Computed values

compound, space group, system, functional, surface formation energy [J/m²]
La16MoPd15Sb32(112) surface, I-42m, -, r2SCAN+rVV10, 0.9
Ca24ZrTi3O32, Pm-3m, (100) surface, r²SCAN, 0.8
L12 AlZr3(110) surface, -, -, r²SCAN, 2.0
AlBe3Ta2(10-10) surface, P63/mmc, -, r²SCAN, 2.8